First-principles data

1. CuTlTe2 (I-42d), -1.5% biaxial strain in the (001) plane, other dimensions held: PBEsol density of states within about 0.2 eV of the Fermi level 0.106 states/eV per atom, energy relative to the unstrained cell 4.367 meV/atom, mean in-plane stress, positive in tension -1.605 GPa
2. TiZn2Si (P4/mmm), biaxially strained by +1% in the (001) plane: PBEsol density of states within about 0.2 eV of the Fermi level 0.300 states/eV per atom, mean Fermi velocity 6.264 10⁵ m/s, energy relative to the unstrained cell 2.124 meV/atom, mean in-plane stress, positive in tension 2.670 GPa
3. LaHfAs2 (R-3m): rMS-RPBEl density of states within about 0.2 eV of the Fermi level 0.391 states/eV per atom, mean Fermi velocity 6.212 10⁵ m/s
4. Y4Ru3In (P4/mmm), with the lattice vectors of Sc4Ru3In: r2SCAN density of states within about 0.2 eV of the Fermi level 0.489 states/eV per atom
5. Ti3Fe2Ga3 (P-62m): r2SCAN density of states within about 0.2 eV of the Fermi level 0.727 states/eV per atom
6. TiTaMoRu3 (P3m1): HSE06 density of states within about 0.2 eV of the Fermi level 0.890 states/eV per atom
7. Mg2Cu3S4Te (R3m), uniaxial strain ∥ [0001]: -3%: PBEsol density of states within about 0.2 eV of the Fermi level 0.670 states/eV per atom, energy relative to the unstrained cell 5.131 meV/atom, uniaxial stress, positive in tension -2.541 GPa
8. Ba2Pd2SiGe5 (Amm2), +3.6% shear strain between [010] and [100]: OFR2 density of states within about 0.2 eV of the Fermi level 0.357 states/eV per atom, shear stress 1.069 GPa
9. Cu3PSe4 (P-43m), -0.5% biaxial strain in the (001) plane: SCAN density of states within about 0.2 eV of the Fermi level 0.302 states/eV per atom
10. TiMo3CN3 (Pm-3m): LAK density of states within about 0.2 eV of the Fermi level 0.598 states/eV per atom
11. HfNb3N4 (Pmmm), on the lattice of HfZr3N4: PBEsol density of states within about 0.2 eV of the Fermi level 0.511 states/eV per atom
12. Ag5Au (Pmmm): r2SCAN density of states within about 0.2 eV of the Fermi level 0.244 states/eV per atom
13. AgSi (P21/m), with the lattice vectors of MgSi: PBEsol density of states within about 0.2 eV of the Fermi level 0.253 states/eV per atom, mean Fermi velocity 8.455 10⁵ m/s, Drude plasma energy (mean over directions) 5.243 eV, resistivity times mean free path, ρλ (mean over directions) 16.91 10⁻¹⁶ Ω m²
14. NiAuCd2 (R3m): r2SCAN density of states within about 0.2 eV of the Fermi level 0.543 states/eV per atom, mean Fermi velocity 5.543 10⁵ m/s
15. Ta3Ru4Al (Cmmm): HSE06 (remark: doubtful: the k-mesh, or the interpolation on it, may be too coarse) density of states within about 0.2 eV of the Fermi level 0.558 states/eV per atom
16. Ti2Bi (I4/mmm), biaxially strained by +3% in the (100) plane: HISS (remark: doubtful: the cells may be in different spin or electronic states, so their differences needn't come from the stated change) density of states within about 0.2 eV of the Fermi level 0.485 states/eV per atom, energy relative to the unstrained cell 12.21 meV/atom